[GGA-PBEsol] Cd2SnSeTe2 (Immm), on the lattice of Pb2SnSeTe2: theoretical bandgap = 0.00 eV
[r²SCAN] HfTaNb4B8 (C2/m): theoretical bandgap = 0.00 eV
[DFT-LDA] tetragonal AuGaMg₂Se₄ (I4̄2m): theoretical bandgap = 0.65 eV
[GGA-PBEsol] tetragonal LuNiSi (I4₁md): theoretical bandgap = 0.00 eV
[r2SCAN0] triclinic C₉H₆FeO₈ (P1̄): theoretical bandgap = 4.64 eV
[r2SCANh] tetragonal GeO₄Zr (I4₁/a), sheared by +6.75% between the [100] and [001] axes: theoretical bandgap = 5.51 eV
[r²SCAN] trigonal ordered VReS₀.₅Te₃.₅ (P3m1): theoretical bandgap = 0.00 eV
[GAM] hexagonal Ga₂NiZr₆ (P6̄2m): theoretical bandgap = 0.00 eV
[HSE] B4NP2As (Pm): theoretical bandgap = 0.96 eV
[HSE] orthorhombic GaPtV (Cmcm), ε_[010] = -1.5%, uniaxial: theoretical bandgap = 0.00 eV
[DD-r2SCANH] trigonal ordered Ba₀.₅Sr₀.₅SeO₄ (P3̄m1): theoretical bandgap = 8.27 eV
[BEEF-vdW] Cu5HF4 (R-3m): theoretical bandgap = 0.00 eV
[HSE] tetragonal AlAu₂BSe₄ (I4̄): theoretical bandgap = 1.31 eV
[LDA (VWN)] cubic MgMnNb₆ (Pm3̄), -2.4% strain along [111], no Poisson relaxation: theoretical bandgap = 0.00 eV
[r2SCAN+rVV10] orthorhombic Ag₃Au₂In₂Ni (Amm2), at the lattice parameters of Au₂Cu₃NiIn₂: theoretical bandgap = 0.00 eV
[DFT-LDA] ordered Hf₀.₇₅Ti₀.₂₅S₂, sheet, in-plane ε_xx = ε_yy = +3%: theoretical bandgap = 0.79 eV
[HSE] orthorhombic RuW (Pmma): theoretical bandgap = 0.00 eV [experiment: RuW (phase not stated): band gap = 0 eV (a metal, no gap)]
[HSE] tetragonal AuCu₂In₂NiTi₂ (P4̄m2): theoretical bandgap = 0.00 eV
[HSE] monoclinic ordered MgPt₅As₁.₅P₀.₅ (C2), at the lattice parameters of Mg₂Ni₁₀As₃P: theoretical bandgap = 0.00 eV
[HSE06+D3(BJ)] 1T-S₂Ta, ε_[112̄0] = -0.75%, uniaxial: theoretical bandgap = 0.00 eV
[HSE] Ta3CuAu2Zn6 (Cmmm): theoretical bandgap = 0.00 eV
[HSE] delafossite LuAgO2 (R-3m): theoretical bandgap = 3.53 eV
[r2SCAN-L] tetragonal CO₂ (P4₂/mnm), under 2 GPa: theoretical bandgap = 6.91 eV
[B3PW91] La2FeCoO6 (R-3), -2.25% uniaxial strain along [0001], other dimensions held: theoretical bandgap = 3.00 eV